Calculated properties

Task: estimate the Boltzmann equation in the hybrid HSE06 result for tetragonal AgCuHgSiS$_4$ (I$\bar{4}$, #82) (temperature: 300).
Answer: average κ$_L$ at room temperature (HSE06, BTE) 1.11 W/(m·K), κ$_L$ along the lowest-κ direction at room temperature (HSE06, BTE) 0.79 W/(m·K), κ$_L$ anisotropy (max/min) at room temperature from the HSE06 phonon BTE 1.60, HSE06-BTE average phonon linewidth normalized by frequency at room temperature 5.20 % and HSE06 BTE fraction of phonon thermal conductivity arising from intermode tunneling at room temperature 12.00 %

Q: What does Boltzmann equation in the hybrid HSE06 give for Cd6PdO8 (Fm-3m) (temperature: 300)?
A: The average κ$_L$ at room temperature (HSE06, BTE) is 4.69 W/(m·K), the κ$_L$ along the lowest-κ direction at room temperature (HSE06, BTE) is 4.69 W/(m·K), the κ$_L$ anisotropy (max/min) at room temperature from the HSE06 phonon BTE is 1.00, the HSE06-BTE average phonon linewidth normalized by frequency at room temperature is 4.07 % and the HSE06 BTE fraction of phonon thermal conductivity arising from intermode tunneling at room temperature is 8.84 %.

Q: What does Boltzmann equation in the hybrid HSE06+D3 give for tetragonal HgZnGe$_2$As$_4$ (I$\bar{4}$, #82) (temperature: 300)?
A: The average κ$_L$ at room temperature (HSE06, BTE) is 6.00 W/(m·K), the κ$_L$ along the lowest-κ direction at room temperature (HSE06, BTE) is 5.35 W/(m·K), the κ$_L$ anisotropy (max/min) at room temperature from the HSE06 phonon BTE is 1.18, the HSE06-BTE average phonon linewidth normalized by frequency at room temperature is 1.22 % and the HSE06 BTE fraction of phonon thermal conductivity arising from intermode tunneling at room temperature is 1.41 %.

Q: What does Boltzmann equation in the hybrid HSE06 give for tetragonal Cs$_2$SnTe$_5$ (I4/mcm, #140) (temperature: 300)?
A: The average κ$_L$ at room temperature (HSE06, BTE) is 0.35 W/(m·K), the κ$_L$ along the lowest-κ direction at room temperature (HSE06, BTE) is 0.22 W/(m·K), the κ$_L$ anisotropy (max/min) at room temperature from the HSE06 phonon BTE is 2.77, the HSE06-BTE average phonon linewidth normalized by frequency at room temperature is 6.88 % and the HSE06 BTE fraction of phonon thermal conductivity arising from intermode tunneling at room temperature is 30.68 %.

Q: What does Boltzmann equation in the hybrid HSE06 give for hexagonal Mg$_2$Sn$_3$O$_8$ (P6$_3$mc, #186) (temperature: 300)?
A: The average κ$_L$ at room temperature (HSE06, BTE) is 11.36 W/(m·K), the κ$_L$ along the lowest-κ direction at room temperature (HSE06, BTE) is 6.67 W/(m·K), the κ$_L$ anisotropy (max/min) at room temperature from the HSE06 phonon BTE is 2.05, the HSE06-BTE average phonon linewidth normalized by frequency at room temperature is 1.34 % and the HSE06 BTE fraction of phonon thermal conductivity arising from intermode tunneling at room temperature is 3.51 %.

Task: estimate the Boltzmann equation in the hybrid HSE06 result for orthorhombic SnVO$_4$ (Cmmm, #65) (temperature: 300) (remark: without scattering by spins).
Answer: average κ$_L$ at room temperature (HSE06, BTE) 18.64 W/(m·K), κ$_L$ along the lowest-κ direction at room temperature (HSE06, BTE) 13.33 W/(m·K) and κ$_L$ anisotropy (max/min) at room temperature from the HSE06 phonon BTE 1.79

Q: What does Boltzmann equation in the hybrid HSE06 give for cubic YbF$_2$ (Fm$\bar{3}$m, #225) (temperature: 300)?
A: The average κ$_L$ at room temperature (HSE06, BTE) is 4.35 W/(m·K), the κ$_L$ along the lowest-κ direction at room temperature (HSE06, BTE) is 4.35 W/(m·K), the κ$_L$ anisotropy (max/min) at room temperature from the HSE06 phonon BTE is 1.00, the HSE06-BTE average phonon linewidth normalized by frequency at room temperature is 5.38 % and the HSE06 BTE fraction of phonon thermal conductivity arising from intermode tunneling at room temperature is 6.23 %.

Task: estimate the Boltzmann equation in the hybrid HSE06 result for monoclinic SrMg$_5$O$_6$ (C2/m, #12) (temperature: 300).
Answer: average κ$_L$ at room temperature (HSE06, BTE) 3.40 W/(m·K), κ$_L$ along the lowest-κ direction at room temperature (HSE06, BTE) 2.59 W/(m·K), κ$_L$ anisotropy (max/min) at room temperature from the HSE06 phonon BTE 1.60, HSE06-BTE average phonon linewidth normalized by frequency at room temperature 4.87 % and HSE06 BTE fraction of phonon thermal conductivity arising from intermode tunneling at room temperature 23.25 %

Q: What does Boltzmann equation in the hybrid HSE06 give for Ag2ZnGeTe4 (I-4) (temperature: 300)?
A: The average κ$_L$ at room temperature (HSE06, BTE) is 1.58 W/(m·K), the κ$_L$ along the lowest-κ direction at room temperature (HSE06, BTE) is 1.56 W/(m·K), the κ$_L$ anisotropy (max/min) at room temperature from the HSE06 phonon BTE is 1.03 and the HSE06-BTE average phonon linewidth normalized by frequency at room temperature is 3.40 %.

Q: What does Boltzmann equation in the hybrid HSE06 give for KNiIO6 (P312) (temperature: 300)?
A: The average κ$_L$ at room temperature (HSE06, BTE) is 10.32 W/(m·K), the κ$_L$ along the lowest-κ direction at room temperature (HSE06, BTE) is 1.56 W/(m·K), the κ$_L$ anisotropy (max/min) at room temperature from the HSE06 phonon BTE is 9.44, the HSE06-BTE average phonon linewidth normalized by frequency at room temperature is 0.90 % and the HSE06 BTE fraction of phonon thermal conductivity arising from intermode tunneling at room temperature is 1.00 %.

Q: What does Boltzmann equation in the hybrid HSE06 give for alpha-ZnP$_2$O$_6$ (C2/c, #15) (temperature: 300)?
A: The average κ$_L$ at room temperature (HSE06, BTE) is 3.42 W/(m·K), the κ$_L$ along the lowest-κ direction at room temperature (HSE06, BTE) is 1.79 W/(m·K), the κ$_L$ anisotropy (max/min) at room temperature from the HSE06 phonon BTE is 3.71, the HSE06-BTE average phonon linewidth normalized by frequency at room temperature is 2.69 % and the HSE06 BTE fraction of phonon thermal conductivity arising from intermode tunneling at room temperature is 11.77 %.

Q: What does Boltzmann equation in the hybrid HSE06 give for cubic MgHg$_3$Te$_4$ (P$\bar{4}$3m, #215) (temperature: 300)?
A: The average κ$_L$ at room temperature (HSE06, BTE) is 1.15 W/(m·K), the κ$_L$ along the lowest-κ direction at room temperature (HSE06, BTE) is 1.15 W/(m·K), the κ$_L$ anisotropy (max/min) at room temperature from the HSE06 phonon BTE is 1.00, the HSE06-BTE average phonon linewidth normalized by frequency at room temperature is 6.32 % and the HSE06 BTE fraction of phonon thermal conductivity arising from intermode tunneling at room temperature is 7.73 %.

Q: What does Boltzmann equation in the hybrid HSE06 give for tetragonal Ag$_2$InBS$_4$ (I$\bar{4}$, #82) (temperature: 300)?
A: The average κ$_L$ at room temperature (HSE06, BTE) is 0.79 W/(m·K), the κ$_L$ along the lowest-κ direction at room temperature (HSE06, BTE) is 0.69 W/(m·K), the κ$_L$ anisotropy (max/min) at room temperature from the HSE06 phonon BTE is 1.23, the HSE06-BTE average phonon linewidth normalized by frequency at room temperature is 3.64 % and the HSE06 BTE fraction of phonon thermal conductivity arising from intermode tunneling at room temperature is 14.61 %.

Task: estimate the Boltzmann equation in the hybrid HSE06 result for trigonal MgCd$_7$O$_8$ (P3m1, #156) (temperature: 300).
Answer: average κ$_L$ at room temperature (HSE06, BTE) 10.13 W/(m·K), κ$_L$ along the lowest-κ direction at room temperature (HSE06, BTE) 9.34 W/(m·K), κ$_L$ anisotropy (max/min) at room temperature from the HSE06 phonon BTE 1.25 and HSE06-BTE average phonon linewidth normalized by frequency at room temperature 1.26 %

Q: What does Boltzmann equation in the hybrid HSE06 give for orthorhombic Hf(SO$_4$)$_2$ (Pnma, #62) (temperature: 300)?
A: The average κ$_L$ at room temperature (HSE06, BTE) is 1.30 W/(m·K), the κ$_L$ along the lowest-κ direction at room temperature (HSE06, BTE) is 1.13 W/(m·K), the κ$_L$ anisotropy (max/min) at room temperature from the HSE06 phonon BTE is 1.39, the HSE06-BTE average phonon linewidth normalized by frequency at room temperature is 7.36 % and the HSE06 BTE fraction of phonon thermal conductivity arising from intermode tunneling at room temperature is 41.17 %.

Task: estimate the Boltzmann equation in the hybrid HSE06 result for monoclinic ZnBe$_2$Te$_3$ (Cc, #9) (temperature: 300).
Answer: average κ$_L$ at room temperature (HSE06, BTE) 18.12 W/(m·K), κ$_L$ along the lowest-κ direction at room temperature (HSE06, BTE) 16.89 W/(m·K), κ$_L$ anisotropy (max/min) at room temperature from the HSE06 phonon BTE 1.13, HSE06-BTE average phonon linewidth normalized by frequency at room temperature 0.48 % and HSE06 BTE fraction of phonon thermal conductivity arising from intermode tunneling at room temperature 0.56 %

Task: estimate the Boltzmann equation in the hybrid HSE06 result for tetragonal CuHg$_2$InSe$_4$ (I$\bar{4}$, #82) (temperature: 300) (remark: k-mesh untested).
Answer: average κ$_L$ at room temperature (HSE06, BTE) 1.26 W/(m·K), κ$_L$ along the lowest-κ direction at room temperature (HSE06, BTE) 1.23 W/(m·K) and κ$_L$ anisotropy (max/min) at room temperature from the HSE06 phonon BTE 1.06

Task: estimate the Boltzmann equation in the hybrid HSE06 result for tetragonal Mg$_3$ZnTe$_4$ (I$\bar{4}$2m, #121) (temperature: 300, grain: 20).
Answer: average κ$_L$ at room temperature (HSE06, BTE) 12.06 W/(m·K), κ$_L$ along the lowest-κ direction at room temperature (HSE06, BTE) 12.01 W/(m·K), κ$_L$ anisotropy (max/min) at room temperature from the HSE06 phonon BTE 1.01, HSE06-BTE average phonon linewidth normalized by frequency at room temperature 0.96 %, HSE06 BTE fraction of phonon thermal conductivity arising from intermode tunneling at room temperature 0.77 % and isotropically averaged κ$_{ph}$ for 20 nm grains at room temperature at the HSE06 level 2.1 W/(m·K)

Task: estimate the Boltzmann equation in the hybrid HSE06 result for Cu2HgIn2S5 (Cm) (temperature: 300).
Answer: average κ$_L$ at room temperature (HSE06, BTE) 1.87 W/(m·K), κ$_L$ along the lowest-κ direction at room temperature (HSE06, BTE) 1.58 W/(m·K), κ$_L$ anisotropy (max/min) at room temperature from the HSE06 phonon BTE 1.48, HSE06-BTE average phonon linewidth normalized by frequency at room temperature 3.65 % and HSE06 BTE fraction of phonon thermal conductivity arising from intermode tunneling at room temperature 6.06 %

Task: estimate the Boltzmann equation in the hybrid HSE06 result for AlGeP (R3m) (temperature: 300).
Answer: average κ$_L$ at room temperature (HSE06, BTE) 45.82 W/(m·K), κ$_L$ along the lowest-κ direction at room temperature (HSE06, BTE) 28.21 W/(m·K), κ$_L$ anisotropy (max/min) at room temperature from the HSE06 phonon BTE 1.94, HSE06-BTE average phonon linewidth normalized by frequency at room temperature 0.37 % and HSE06 BTE fraction of phonon thermal conductivity arising from intermode tunneling at room temperature 0.18 %

Task: estimate the Boltzmann equation in the hybrid HSE06 result for tetragonal Li$_2$MgF$_4$ (P4$_1$22, #91) (temperature: 300).
Answer: average κ$_L$ at room temperature (HSE06, BTE) 3.84 W/(m·K), κ$_L$ along the lowest-κ direction at room temperature (HSE06, BTE) 3.76 W/(m·K), κ$_L$ anisotropy (max/min) at room temperature from the HSE06 phonon BTE 1.06, HSE06-BTE average phonon linewidth normalized by frequency at room temperature 3.71 % and HSE06 BTE fraction of phonon thermal conductivity arising from intermode tunneling at room temperature 23.46 %

Task: estimate the Boltzmann equation in the hybrid HSE06 result for M-YNbO$_4$ (temperature: 300, grain: 20).
Answer: average κ$_L$ at room temperature (HSE06, BTE) 4.71 W/(m·K), κ$_L$ along the lowest-κ direction at room temperature (HSE06, BTE) 3.73 W/(m·K), κ$_L$ anisotropy (max/min) at room temperature from the HSE06 phonon BTE 1.40, HSE06-BTE average phonon linewidth normalized by frequency at room temperature 2.56 %, HSE06 BTE fraction of phonon thermal conductivity arising from intermode tunneling at room temperature 10.00 % and isotropically averaged κ$_{ph}$ for 20 nm grains at room temperature at the HSE06 level 2.84 W/(m·K)

Task: estimate the Boltzmann equation in the hybrid HSE06 result for EuMnSbF (P4/nmm) (temperature: 300) (remark: without scattering by spins).
Answer: average κ$_L$ at room temperature (HSE06, BTE) 2.87 W/(m·K), κ$_L$ along the lowest-κ direction at room temperature (HSE06, BTE) 2.12 W/(m·K) and κ$_L$ anisotropy (max/min) at room temperature from the HSE06 phonon BTE 1.53

Q: What does Boltzmann equation in the hybrid HSE06 give for alpha-B2O3 (P3121) (temperature: 300)?
A: The average κ$_L$ at room temperature (HSE06, BTE) is 6.94 W/(m·K), the κ$_L$ along the lowest-κ direction at room temperature (HSE06, BTE) is 3.55 W/(m·K), the κ$_L$ anisotropy (max/min) at room temperature from the HSE06 phonon BTE is 2.43, the HSE06-BTE average phonon linewidth normalized by frequency at room temperature is 1.52 % and the HSE06 BTE fraction of phonon thermal conductivity arising from intermode tunneling at room temperature is 5.77 %.
Measurements on B2O3 (amorphous) find a thermal conductivity of 0.58 W/(m K) (300 K).

Q: What does Boltzmann equation in the hybrid HSE06 give for CuMg2V2O8 (P21/c) (temperature: 300) (remark: without scattering by spins)?
A: The average κ$_L$ at room temperature (HSE06, BTE) is 5.83 W/(m·K), the κ$_L$ along the lowest-κ direction at room temperature (HSE06, BTE) is 4.42 W/(m·K) and the κ$_L$ anisotropy (max/min) at room temperature from the HSE06 phonon BTE is 1.49.

Q: What does Boltzmann equation in the hybrid HSE06 give for chalcopyrite MgGeAs$_2$ (temperature: 300)?
A: The average κ$_L$ at room temperature (HSE06, BTE) is 15.75 W/(m·K), the κ$_L$ along the lowest-κ direction at room temperature (HSE06, BTE) is 15.05 W/(m·K), the κ$_L$ anisotropy (max/min) at room temperature from the HSE06 phonon BTE is 1.14, the HSE06-BTE average phonon linewidth normalized by frequency at room temperature is 0.61 % and the HSE06 BTE fraction of phonon thermal conductivity arising from intermode tunneling at room temperature is 1.02 %.

Task: estimate the Boltzmann equation in the hybrid HSE06 result for O'3-NaNiO$_2$ (C2/m, #12) (temperature: 300) (remark: without scattering by spins).
Answer: average κ$_L$ at room temperature (HSE06, BTE) 17.53 W/(m·K), κ$_L$ along the lowest-κ direction at room temperature (HSE06, BTE) 7.56 W/(m·K) and κ$_L$ anisotropy (max/min) at room temperature from the HSE06 phonon BTE 4.41

Q: What does Boltzmann equation in the hybrid HSE06 give for tetragonal AgGaS$_2$ (temperature: 300)?
A: The average κ$_L$ at room temperature (HSE06, BTE) is 1.49 W/(m·K), the κ$_L$ along the lowest-κ direction at room temperature (HSE06, BTE) is 1.37 W/(m·K), the κ$_L$ anisotropy (max/min) at room temperature from the HSE06 phonon BTE is 1.12, the HSE06-BTE average phonon linewidth normalized by frequency at room temperature is 3.50 % and the HSE06 BTE fraction of phonon thermal conductivity arising from intermode tunneling at room temperature is 8.00 %.
In experiments on it, the thermal conductivity is 0.015 W/(cm K), or 1.5 W/(m K) (chalcopyrite).

Task: estimate the Boltzmann equation in the hybrid HSE06 result for monoclinic Zn$_2$Ge$_3$O$_8$ (C2/m, #12) (temperature: 300).
Answer: average κ$_L$ at room temperature (HSE06, BTE) 13.79 W/(m·K), κ$_L$ along the lowest-κ direction at room temperature (HSE06, BTE) 10.73 W/(m·K), κ$_L$ anisotropy (max/min) at room temperature from the HSE06 phonon BTE 1.58, HSE06-BTE average phonon linewidth normalized by frequency at room temperature 1.75 % and HSE06 BTE fraction of phonon thermal conductivity arising from intermode tunneling at room temperature 2.67 %

Task: estimate the Boltzmann equation in the hybrid HSE06 result for monoclinic WO$_3$ (P2$_1$/c, #14) (temperature: 300).
Answer: average κ$_L$ at room temperature (HSE06, BTE) 9.05 W/(m·K), κ$_L$ along the lowest-κ direction at room temperature (HSE06, BTE) 5.93 W/(m·K), κ$_L$ anisotropy (max/min) at room temperature from the HSE06 phonon BTE 2.28, HSE06-BTE average phonon linewidth normalized by frequency at room temperature 2.47 % and HSE06 BTE fraction of phonon thermal conductivity arising from intermode tunneling at room temperature 10.54 %

Q: What does Boltzmann equation in the hybrid HSE06 give for DyInO3 (P63cm) (temperature: 300)?
A: The average κ$_L$ at room temperature (HSE06, BTE) is 10.84 W/(m·K), the κ$_L$ along the lowest-κ direction at room temperature (HSE06, BTE) is 10.37 W/(m·K), the κ$_L$ anisotropy (max/min) at room temperature from the HSE06 phonon BTE is 1.13, the HSE06-BTE average phonon linewidth normalized by frequency at room temperature is 2.04 % and the HSE06 BTE fraction of phonon thermal conductivity arising from intermode tunneling at room temperature is 5.00 %.

Q: What does Boltzmann equation in the hybrid HSE06 give for tetragonal FeIrO$_4$ (I4$_1$md, #109) (temperature: 300) (remark: without scattering by spins)?
A: The average κ$_L$ at room temperature (HSE06, BTE) is 17.52 W/(m·K), the κ$_L$ along the lowest-κ direction at room temperature (HSE06, BTE) is 17.30 W/(m·K) and the κ$_L$ anisotropy (max/min) at room temperature from the HSE06 phonon BTE is 1.04.